crystal & space group & case & functional & result & observed \\
\hline
Zn5S4Te & Imm2 & - & DFT-r2SCAN & polycrystalline transverse sound velocity 2.696 km s⁻¹; Debye temperature Θ_D from the average sound velocity 323.9 K & - \\
AgAlHg2Se4 & I-42m & - & DFT-PBEsol & G_H 16.11 GPa; E_Hill 44.09 GPa; second-order elastic constant C11 70.44 GPa; second-order elastic constant C12 50.01 GPa; second-order elastic constant C13 49.55 GPa; second-order elastic constant C33 65.34 GPa & - \\
L12 Fe3Pt & Pm-3m & (110) in-plane biaxial strain of +2.4% & LDA (VWN) & electronic density of states near the Fermi level (within about 0.2 eV) 1.191 states/eV per atom; average Fermi velocity 2.917 10⁵ m/s; near-E_F spin polarization -54.45 %; maximum local spin moment 2.694 μB & unstrained Fe3Pt (ordered fcc, Pm-3m): ordered moment = 2.7 μB (for Fe) \\
MgNb2Ru3 & P4/mmm & - & PET-OMat-S (machine-learned potential) & mean atomic volume 16.0 Å³ per atom & - \\